crystal  case  method  remark  adsorption energy (negative if bound) [eV]  adsorption energy (against half a free F2 molecule) [eV]
F adatom on clean amorphous InGaZnO4  coverage 0.86 per nm²  rev-vdW-DF2//r2SCAN+rVV10  not checked against measurements; one small patch, and a learned potential made the glass  -2.81  -1.64